Computed values

* hafnium titanium telluride HfTiTe4 (P2/m): r²SCAN+D3(BJ) enthalpy of formation -0.9 eV per atom
* NbO (Pm-3m), Sc substituting for Nb, 1 in 12: PBEsol+DMFT maximum PM-phase persistent d-shell moment 0.112 μB, largest unscreened (instantaneous) d-shell local moment 1.578 μB